Computed values

Task: estimate the rev-vdW-DF2 with HSE06 band edges result for a Mo-for-Ti substitution (Mo_Ti) in rhombohedral barium titanate in R3m (μ_i = μ_i(pure element) for every species) (remark: not checked against measurements).
Answer: formation energy ΔE_f with the Fermi level at the center of the bandgap 2.24 eV and energetically most favorable charge state, Fermi level halfway between VBM and CBM 2 e

Q: What does r²SCAN with HSE06 band edges give for a Ta-for-Zn substitution (Ta_Zn) in zinc blende ZnS in F-43m (μ_i = μ_i(pure element) for every species) (remark: not checked against measurements)?
A: The formation energy ΔE_f with the Fermi level at the center of the bandgap is 2.04 eV and the energetically most favorable charge state, Fermi level halfway between VBM and CBM is 1 e.

Task: estimate the rev-vdW-DF2 with HSE06 band edges result for interstitial Au (Au_i) in ordered Ga0.75Al0.25P in P-43m (ordered compound, μ_i set to the pure elements) (remark: a lower state may be missing; not checked against measurements).
Answer: formation energy ΔE_f with the Fermi level at the center of the bandgap 3.03 eV and energetically most favorable charge state, Fermi level halfway between VBM and CBM 1 e

Q: What does r²SCAN with HSE06 band edges give for an Au-for-Ga substitution (Au_Ga) in ordered Ga0.25Al0.75P in P-43m (ordered compound, μ_i set to the pure elements) (remark: not checked against measurements)?
A: The formation energy ΔE_f with the Fermi level at the center of the bandgap is 2.60 eV and the energetically most favorable charge state, Fermi level halfway between VBM and CBM is -1 e.

Task: estimate the HSE06 result for P on S's site in galena (PbS) in Fm-3m (with the pure elements as reservoirs) (remark: not checked against measurements).
Answer: formation energy ΔE_f with the Fermi level at the center of the bandgap 1.44 eV, energetically most favorable charge state, Fermi level halfway between VBM and CBM -1 e and formation energy at the VBM for charge state -1 1.85 eV

Q: What does r²SCAN with HSE06 band edges give for a Sb-for-P substitution (Sb_P) in ordered In0.5Al0.5P in P-4m2 (μ_i = μ_i(pure element) for every species) (remark: not checked against measurements)?
A: The formation energy ΔE_f with the Fermi level at the center of the bandgap is 1.07 eV and the energetically most favorable charge state, Fermi level halfway between VBM and CBM is 0.00 e.

Task: estimate the HSE06 result for a Na-for-Ga substitution (Na_Ga) in luzonite Ga0.75Al0.25As (ordered compound, μ_i set to the pure elements) (remark: not checked against measurements).
Answer: formation energy ΔE_f with the Fermi level at the center of the bandgap 2.25 eV, energetically most favorable charge state, Fermi level halfway between VBM and CBM -2 e, formation energy at the VBM for charge state 0 2.91 eV, formation energy at the VBM for charge state -1 3.26 eV and formation energy at the VBM for charge state -2 3.92 eV

Q: What does HSE06 give for a Be-for-Al substitution (Be_Al) in ordered In0.75Al0.25As in P-43m (ordered compound, μ_i set to the pure elements) (remark: not checked against measurements)?
A: The formation energy ΔE_f with the Fermi level at the center of the bandgap is 1.16 eV, the energetically most favorable charge state, Fermi level halfway between VBM and CBM is -1 e and the formation energy at the VBM for charge state -1 is 1.68 eV.

Task: estimate the rev-vdW-DF2 with HSE06 band edges result for interstitial O in MgZn7Se8 in F-43m (an ordered alloy, with the pure elements as reservoirs) (remark: a lower state may be missing; not checked against measurements).
Answer: formation energy ΔE_f with the Fermi level at the center of the bandgap -0.32 eV and energetically most favorable charge state, Fermi level halfway between VBM and CBM 0.00 e

Q: What does rev-vdW-DF2 with HSE06 band edges give for a Mn-for-Al substitution (Mn_Al) in ordered In0.25Al0.75P in P-43m (ordered compound, μ_i set to the pure elements) (remark: not checked against measurements)?
A: The formation energy ΔE_f with the Fermi level at the center of the bandgap is 1.69 eV and the energetically most favorable charge state, Fermi level halfway between VBM and CBM is -1 e.

Task: estimate the r²SCAN with HSE06 band edges result for interstitial Na in alpha-NbO2 in I41/a (with the pure elements as reservoirs) (remark: a lower state may be missing; not checked against measurements).
Answer: formation energy ΔE_f with the Fermi level at the center of the bandgap 1.06 eV and energetically most favorable charge state, Fermi level halfway between VBM and CBM 1 e

Task: estimate the HSE06 result for interstitial Pt (Pt_i) in rock salt lead selenide (μ_i = μ_i(pure element) for every species) (remark: a lower state may be missing; a hybrid suits this metal reservoir poorly; not checked against measurements).
Answer: formation energy ΔE_f with the Fermi level at the center of the bandgap 0.92 eV, energetically most favorable charge state, Fermi level halfway between VBM and CBM 0.00 e and formation energy at the VBM for charge state 0 0.92 eV

Q: What does r²SCAN+rVV10 with HSE06 band edges give for a B-for-Sb substitution (B_Sb) in ordered AlSb0.75As0.25 in P-43m (ordered compound, μ_i set to the pure elements) (remark: not checked against measurements)?
A: The formation energy ΔE_f with the Fermi level at the center of the bandgap is 2.48 eV and the energetically most favorable charge state, Fermi level halfway between VBM and CBM is -2 e.

Q: What does r²SCAN with HSE06 band edges give for a Sc-for-Li substitution (Sc_Li) in ferroelectric lithium niobate (μ_i = μ_i(pure element) for every species) (remark: not checked against measurements)?
A: The formation energy ΔE_f with the Fermi level at the center of the bandgap is -5.01 eV and the energetically most favorable charge state, Fermi level halfway between VBM and CBM is 2 e.

Q: What does HSE06 give for Sn on Ga's site in GaAlSb2 in P-4m2 (an ordered alloy, with the pure elements as reservoirs) (remark: not checked against measurements)?
A: The formation energy ΔE_f with the Fermi level at the center of the bandgap is 0.79 eV, the energetically most favorable charge state, Fermi level halfway between VBM and CBM is 1 e and the formation energy at the VBM for charge state +1 is 0.24 eV.

Task: estimate the r²SCAN with HSE06 band edges result for a Li-for-Zr substitution (Li_Zr) in ordered Hf0.5Zr0.5O2 in Cmmm (μ_i = μ_i(pure element) for every species) (remark: not checked against measurements).
Answer: formation energy ΔE_f with the Fermi level at the center of the bandgap 6.76 eV and energetically most favorable charge state, Fermi level halfway between VBM and CBM -3 e

Q: What does r²SCAN with HSE06 band edges give for Y on In's site in InAl3As4 in P-43m (an ordered alloy, with the pure elements as reservoirs) (remark: not checked against measurements)?
A: The formation energy ΔE_f with the Fermi level at the center of the bandgap is -0.83 eV and the energetically most favorable charge state, Fermi level halfway between VBM and CBM is 0.00 e.

Task: estimate the HSE06 result for a Ni-for-Hf substitution (Ni_Hf) in hafnium oxide in P42/nmc (μ_i = μ_i(pure element) for every species) (remark: a hybrid suits this metal reservoir poorly; not checked against measurements).
Answer: formation energy ΔE_f with the Fermi level at the center of the bandgap 7.05 eV, energetically most favorable charge state, Fermi level halfway between VBM and CBM -2 e, formation energy at the VBM for charge state +5 1.87 eV, formation energy at the VBM for charge state +4 3.41 eV, formation energy at the VBM for charge state +3 5.00 eV and formation energy at the VBM for charge state -1 11.53 eV

Task: estimate the rev-vdW-DF2 with HSE06 band edges result for an Y-for-Cd substitution (Y_Cd) in ordered Mg0.75Cd0.25Te in P-43m (ordered compound, μ_i set to the pure elements) (remark: not checked against measurements).
Answer: formation energy ΔE_f with the Fermi level at the center of the bandgap -1.40 eV and energetically most favorable charge state, Fermi level halfway between VBM and CBM 1 e

Q: What does HSE06 give for Ir on Mo's site in 2H-MoSe2 in P63/mmc (with the pure elements as reservoirs) (remark: a lower state may be missing; a hybrid suits this metal reservoir poorly; not checked against measurements)?
A: The formation energy ΔE_f with the Fermi level at the center of the bandgap is 3.15 eV, the energetically most favorable charge state, Fermi level halfway between VBM and CBM is 0.00 e, the formation energy at the VBM for charge state 0 is 3.15 eV and the formation energy at the VBM for charge state -1 is 4.29 eV.

Task: estimate the r²SCAN with HSE06 band edges result for a Pb-for-La substitution (Pb_La) in cubic lanthanum oxide (Wyckoff 8a site with 6 O neighbours, mean distance 2.45 Å, chemical potentials set to the elemental phases) (remark: not checked against measurements).
Answer: formation energy ΔE_f with the Fermi level at the center of the bandgap 6.54 eV and energetically most favorable charge state, Fermi level halfway between VBM and CBM -1 e

Q: What does r²SCAN+rVV10 with HSE06 band edges give for a Li-for-Bi substitution (Li_Bi) in paraguanajuatite (bismuth selenide) (μ_i = μ_i(pure element) for every species) (remark: not checked against measurements)?
A: The formation energy ΔE_f with the Fermi level at the center of the bandgap is -0.73 eV and the energetically most favorable charge state, Fermi level halfway between VBM and CBM is -2 e.

Q: What does r²SCAN with HSE06 band edges give for an Ir-for-Sr substitution (Ir_Sr) in tausonite (strontium titanate) (best-case growth conditions for incorporation, μ_Ir = 0 eV and μ_Sr = -5.83 eV with the elemental standard states as zero) (remark: not checked against measurements)?
A: The formation energy ΔE_f with the Fermi level at the center of the bandgap is 2.21 eV.

Task: estimate the HSE06 result for a Si-for-Sb substitution (Si_Sb) in BiSbTe3 in P2/m (ordered compound, μ_i set to the pure elements) (remark: an unsure finite-size correction; not checked against measurements).
Answer: formation energy ΔE_f with the Fermi level at the center of the bandgap 0.75 eV, energetically most favorable charge state, Fermi level halfway between VBM and CBM -1 e, formation energy at the VBM for charge state +1 0.71 eV and formation energy at the VBM for charge state -1 1.07 eV

Q: What does rev-vdW-DF2 with HSE06 band edges give for a H-for-Sb substitution (H_Sb) in ordered AlSb0.125As0.875 in F-43m (ordered compound, μ_i set to the pure elements) (remark: not checked against measurements)?
A: The formation energy ΔE_f with the Fermi level at the center of the bandgap is 1.96 eV and the energetically most favorable charge state, Fermi level halfway between VBM and CBM is 0.00 e.

Q: What does HSE06 give for interstitial As in ZnTe in F-43m (with the pure elements as reservoirs) (remark: a lower state may be missing; not checked against measurements)?
A: The formation energy ΔE_f with the Fermi level at the center of the bandgap is 3.29 eV, the energetically most favorable charge state, Fermi level halfway between VBM and CBM is -1 e, the formation energy at the VBM for charge state +1 is 2.25 eV and the formation energy at the VBM for charge state -1 is 4.45 eV.

Q: What does rev-vdW-DF2 with HSE06 band edges give for interstitial Pt (Pt_i) in 1T-hafnium disulfide (μ_i = μ_i(pure element) for every species) (remark: a lower state may be missing; not checked against measurements)?
A: The formation energy ΔE_f with the Fermi level at the center of the bandgap is 0.69 eV and the energetically most favorable charge state, Fermi level halfway between VBM and CBM is 0.00 e.

Task: estimate the rev-vdW-DF2 with HSE06 band edges result for Sr on In's site in wurtzite InN in P63mc (with the pure elements as reservoirs) (remark: an unsure finite-size correction; not checked against measurements).
Answer: formation energy ΔE_f with the Fermi level at the center of the bandgap 0.48 eV and energetically most favorable charge state, Fermi level halfway between VBM and CBM 0.00 e

Q: What does r²SCAN with HSE06 band edges give for Au on Hf's site in HfSiO4 in I41/amd (with the pure elements as reservoirs) (remark: not checked against measurements)?
A: The formation energy ΔE_f with the Fermi level at the center of the bandgap is 12.73 eV and the energetically most favorable charge state, Fermi level halfway between VBM and CBM is -2 e.

Task: estimate the rev-vdW-DF2 with HSE06 band edges result for a Te-for-S substitution (Te_S) in ordered GeSe0.25S0.75 in P-1 (chemically ordered alloy, 2i position bonded to 3 germanium atoms at 2.43 Å on average, referenced to the pure elemental phases) (remark: not converged with the cell's size; not checked against measurements).
Answer: formation energy ΔE_f with the Fermi level at the center of the bandgap 0.78 eV and energetically most favorable charge state, Fermi level halfway between VBM and CBM 0.00 e

Task: estimate the rev-vdW-DF2 with HSE06 band edges result for interstitial Cr (Cr_i) in ordered AlSb0.5As0.5 in P-4m2 (ordered compound, μ_i set to the pure elements) (remark: a lower state may be missing; not checked against measurements).
Answer: formation energy ΔE_f with the Fermi level at the center of the bandgap 1.96 eV and energetically most favorable charge state, Fermi level halfway between VBM and CBM 1 e

Q: What does rev-vdW-DF2 with HSE06 band edges give for a Bi-for-Se substitution (Bi_Se) in arsenic triselenide in C2/m (Wyckoff letter i, multiplicity 4, first shell of 3 As, mean neighbour distance 2.58 Å, atoms exchanged with the pure elements) (remark: not checked against measurements)?
A: The formation energy ΔE_f with the Fermi level at the center of the bandgap is 0.98 eV and the energetically most favorable charge state, Fermi level halfway between VBM and CBM is -1 e.